Simulation summary

We ran DFT (r2SCAN) on Re segregated at the Σ7 (213̄0)[0001] symmetric tilt grain boundary in hcp Ru (Ru substitutional site, 2.3 Å off the boundary plane, 1 solute/0.61 nm²) (remark: this method missed its lab check) and found that its dopant or impurity segregation energy, bulk Ru substitutional site as zero (negative if trapped) is -0.11 eV.